DFT results

r2SCAN run on Ti₂GeC (space group R3̄m, rhombohedral) finished: heat of formation = -0.81 eV atom⁻¹
r2SCAN run on K₂Be(SO₄)₂·2H₂O (space group P2₁/c, monoclinic) finished: heat of formation = -1.73 eV atom⁻¹ [experiment: K2Be(SO4)2(H2O)2 (phase not stated): formation enthalpy = -3272 kJ/mol (298 K)]
r2SCAN+rVV10 run on C₁₄H₂₀ClN (space group P2₁, monoclinic) finished: heat of formation = -0.14 eV atom⁻¹
r2SCAN run on Y₂InAl intermetallic (space group P4/mmm, tetragonal) finished: heat of formation = -0.50 eV atom⁻¹